Calculated properties

Task: estimate the r2SCAN+rVV10 result for CH5NTeZn (Pbca).
Answer: in-plane electron effective mass 0.33 m0, electron density-of-states effective mass 1.3 m0, conduction-band effective DOS at 300 K 3.5e+19 per cm³, energy of the next conduction band above the lowest one 0.00 eV, hole effective mass 1.5 m0 and intralayer hole effective mass 0.99 m0

Task: estimate the r2SCAN+rVV10 result for C12H8Cl2N4Ni (P21/c).
Answer: mean Ni Bader volume 9.8 Å^3, mean C Bader volume 10.1 Å^3, mean N Bader volume 17.9 Å^3, mean H Bader volume 5.7 Å^3 and mean Cl Bader volume 26.6 Å^3

Task: estimate the r2SCAN result for V4AuC2S (P-6m2).
Answer: volume 11.8 A^3/atom

Task: estimate the r2SCAN+rVV10 result for C4H4Br2CuN8O6 (P21/c).
Answer: mh* (2° from c) 5.8 m0 and hole effective mass along b 17 m0